We ran r²SCAN on K<sub>3</sub>AgCl<sub>4</sub> in Pm-3m, No. 221 (remark: doubtful: it includes the strain energy of another functional's geometry) and found that its mixing enthalpy with respect to Fm-3m AgCl and Fm-3m KCl is 56.82 meV per atom.
We ran GGA-PBE on KAgCl<sub>2</sub> in P4/mmm, No. 123 (remark: doubtful: the cell and its end members may not have kept one structure) and found that its mixing enthalpy with respect to Fm-3m AgCl and Fm-3m KCl is 65.66 meV per atom.